Computed values

GGA-PBEsol run on MAX-phase Nb2GaC, Ge at the C position, 1 of 8 replaced finished: density of states within about 0.4 eV of the Fermi level = 0.446 states/eV per atom